PBE+D3 predicts that a neutral Si antisite on the Zn site (Si(Zn)) in ZnAl2SiO6 (space group P-3m1) (40-atom cell, from the pure elements) (remark: doubtful: it includes the strain energy of another functional's geometry) has a formation energy of 0.38 eV.
DFT (LDA) gives a neutral C-site vacancy (V(C)) in CaCN2 (space group R-3m) (52-atom cell, from the pure elements) a formation energy of 3.28 eV.
DFT (PBE) gives PtPdSi2 (100) (space group Pmn21) (5.3 Å film) (remark: doubtful: it includes the strain energy of another functional's geometry) a surface energy of 1.45 J/m2.
PBE+D3 gives substitutional Cl on the S site (Cl(S)) in a sheet of SnSSe (14.3% Cl) (remark: doubtful) a net spin moment of the cell of 0.260 μB and a largest spin moment on one atom of 0.009 μB.
r2SCAN+rVV10 gives a neutral Sb-site vacancy (V(Sb)) in Ge2InSbTe5 (space group P3m1) (36-atom cell, from the pure elements) a formation energy of 0.07 eV.
DFT (PBEsol) gives HfCoNiSi2 (space group I-4m2) a density of states within about 0.2 eV of the Fermi level of 0.574 states/eV per atom, a spin polarisation near the Fermi level of 3.72 % and a largest spin moment on one atom of 0.556 μB.
DFT (PBE) predicts that substitutional Ge on the Al site (Ge(Al)) (11-fold site) in Cu2Al3 (space group P-3m1) (under +1.6% of biaxial strain in the (0001) plane, 1 in 27) has a lattice constant a of 4.209 Å, a lattice constant c of 5.024 Å, a mean distance from the doped site to its 11 nearest neighbours of 2.800 Å and a change in volume per atom of 0.425 %.
HSEsol predicts that AgCuO (100) (space group P4322) (13.2 Å film) has a calculated band gap of 0.77 eV.
DFT (r2SCAN) gives the (110) surface of TiVC2 (space group P4/mmm) (8.4 Å film) a work function of 4.08 eV.
DFT (LDA) gives Nb2O5 (010) (space group Pmmn) (19.3 Å film) an electron affinity of 5.14 eV. Measurements on Nb2O5 (phase not stated) find an electron affinity of 4.33 eV.
DFT (LDA) predicts that a nanosheet of BN (space group Fmm2) (4 layers) has a cleavage energy of 0.17 J/m2.
DFT (r2SCAN) gives BaMgSi (100) (space group P4/nmm) (11.5 Å film) a surface energy of 0.86 J/m2.
DFT (LDA) predicts that a nanosheet of TaWS3Se (remark: doubtful) has a density of states within about 0.4 eV of the Fermi level of 0.461 states/eV per atom.
DFT (PBEsol) predicts that Ti2CN (space group R-3m) has a density of states within about 0.4 eV of the Fermi level of 0.305 states/eV per atom.
DFT (r2SCAN) gives Si substituting for P in CsH2PO4 (space group P21/m) (1 in 4) a substitution energy of 1.01 eV.
DFT (r2SCAN) predicts that MnP-type NiSi (001) (space group Pnma) (11.2 Å film) has a work function of 4.53 eV. When NiSi (Pnma) is measured, the work function is 4.84 eV.